Formula & Symmetry & Method & Result \\
\hline
TmTb$_{2}$Li$_{3}$Se$_{6}$ & C2/m, monoclinic & r2SCAN meta-GGA & CBM effective mass 0.44 m_e \\
Ga$_{4}$La$_{3}$Ge & I4/mcm, tetragonal & r2SCAN meta-GGA & interband ε$_{2}$ at 3 eV 13; interband ε$_{2}$ at 5 eV 8.5 \\
CsIn3 & I-4m2 & r2SCAN meta-GGA & 11 component of the elastic stiffness tensor in Voigt notation 55.2 GPa; 12 component of the elastic stiffness tensor in Voigt notation 6.8 GPa; 13 component of the elastic stiffness tensor in Voigt notation 12.0 GPa; 33 component of the elastic stiffness tensor in Voigt notation 56.9 GPa; 44 component of the elastic stiffness tensor in Voigt notation 16.0 GPa; 66 component of the elastic stiffness tensor in Voigt notation 8.0 GPa \\
YCoZn & C2/m & r2SCAN meta-GGA & V$_{zz}$ at the Zn nucleus -3.04 ×10²¹ V/m²; η of the EFG at Zn 0.08; modulus of the zinc nuclear quadrupole coupling e²Qq/h 8.97 MHz; highest NQR transition frequency for Zn 2.69 MHz \\